Calculated properties

crystal; space group; method; remark; result
Ba2GaGeN; No. 11; r²SCAN+rVV10; -; elastic constant C46 -0.6 GPa
BaInGe2S6; C2/c; r²SCAN+rVV10; -; "elastic constant C11 71.0 GPa; elastic constant C12 30.5 GPa; elastic constant C13 34.3 GPa; elastic constant C22 66.8 GPa; elastic constant C23 45.2 GPa; elastic constant C33 78.8 GPa"
Ca2NiP2; No. 12; r²SCAN; -; elastic constant C46 -4.7 GPa
SrPtZnGa; No. 160; r²SCAN; -; "elastic constant C11 154 GPa; elastic constant C12 75.6 GPa; elastic constant C13 26.7 GPa; elastic constant C33 90.5 GPa; elastic constant C44 14.8 GPa; elastic constant C14 -1.3 GPa"
NaLi3(NH2)4; No. 82; r²SCAN; -; elastic constant C16 -1.3 GPa
La2Rh3PdGe4; No. 115; r²SCAN; elastically unstable; "elastic constant C11 189 GPa; elastic constant C12 81.6 GPa; elastic constant C13 120 GPa; elastic constant C33 180 GPa; elastic constant C44 53.2 GPa; elastic constant C66 -1.7 GPa"
CuC10N4H4S4Cl2; No. 2; r²SCAN+rVV10; -; "elastic constant C24 -3.4 GPa; elastic constant C25 2.1 GPa; elastic constant C26 -13.5 GPa; elastic constant C34 -2.8 GPa; elastic constant C35 7.5 GPa; elastic constant C36 -0.8 GPa"
PdSiF6; No. 148; r²SCAN; -; elastic constant C15 -20.0 GPa
VNi4Pt3; No. 139; r²SCAN; -; "elastic constant C11 332 GPa; elastic constant C12 170 GPa; elastic constant C13 186 GPa; elastic constant C33 284 GPa; elastic constant C44 137 GPa; elastic constant C66 123 GPa"
Ta2AuAl3; No. 194; r²SCAN; -; "elastic constant C11 318 GPa; elastic constant C12 94.3 GPa; elastic constant C13 105 GPa; elastic constant C33 371 GPa; elastic constant C44 106 GPa"
Tl2Ta2(HP5O16)(PO4)2; No. 11; r²SCAN; -; "elastic constant C11 82.0 GPa; elastic constant C12 16.7 GPa; elastic constant C13 14.1 GPa; elastic constant C22 47.7 GPa; elastic constant C23 16.2 GPa; elastic constant C33 86.0 GPa"
MgAg8In2; No. 12; r²SCAN; -; "elastic constant C44 48.6 GPa; elastic constant C55 17.1 GPa; elastic constant C66 46.7 GPa; elastic constant C15 -8.1 GPa; elastic constant C25 0.9 GPa; elastic constant C35 7.1 GPa"
Ca2Pt3Al9; No. 63; r²SCAN; -; "elastic constant C11 253 GPa; elastic constant C12 80.2 GPa; elastic constant C13 46.2 GPa; elastic constant C22 245 GPa; elastic constant C23 53.9 GPa; elastic constant C33 205 GPa"
Gd2Te4SO14; No. 2; r²SCAN; -; "elastic constant C44 30.1 GPa; elastic constant C55 20.7 GPa; elastic constant C66 17.7 GPa; elastic constant C14 -0.9 GPa; elastic constant C15 4.1 GPa; elastic constant C16 4.6 GPa"
defect chalcopyrite cadmium indium selenide; -; r²SCAN+rVV10; -; elastic constant C16 0.6 GPa
TiNbGe2As2; P4mm; r²SCAN; -; "elastic constant C11 252 GPa; elastic constant C12 86.3 GPa; elastic constant C13 60.2 GPa; elastic constant C33 299 GPa; elastic constant C44 62.2 GPa; elastic constant C66 128 GPa"
Nb6Mn5Fe; No. 71; r²SCAN; -; "elastic constant C11 348 GPa; elastic constant C12 129 GPa; elastic constant C13 192 GPa; elastic constant C22 413 GPa; elastic constant C23 130 GPa; elastic constant C33 346 GPa"
Sr3AlAs3; No. 64; r²SCAN+rVV10; -; "elastic constant C44 28.5 GPa; elastic constant C55 22.8 GPa; elastic constant C66 24.5 GPa"
AgCrTiS4; No. 24; r²SCAN; -; "elastic constant C44 30.6 GPa; elastic constant C55 32.3 GPa; elastic constant C66 18.6 GPa"
Gd5Y11O24; No. 1; r²SCAN; -; "elastic constant C45 9.0 GPa; elastic constant C46 0.0 GPa; elastic constant C56 -0.2 GPa"
LaCrO4; I41/amd; r²SCAN+U; -; "elastic constant C11 196 GPa; elastic constant C12 29.1 GPa; elastic constant C13 79.0 GPa; elastic constant C33 307 GPa; elastic constant C44 34.4 GPa; elastic constant C66 5.9 GPa"
copper fluorosilicate; No. 2; r²SCAN; -; "elastic constant C45 -2.6 GPa; elastic constant C46 10.7 GPa; elastic constant C56 15.0 GPa"
C11H18O3S2; C2; r²SCAN+rVV10; -; "elastic constant C44 4.4 GPa; elastic constant C55 6.2 GPa; elastic constant C66 4.0 GPa; elastic constant C15 1.4 GPa; elastic constant C25 -2.5 GPa; elastic constant C35 0.5 GPa"
BaIrSbO6; P312; r²SCAN; -; "elastic constant C11 202 GPa; elastic constant C12 110 GPa; elastic constant C13 53.7 GPa; elastic constant C33 103 GPa; elastic constant C44 32.9 GPa; elastic constant C15 15.1 GPa"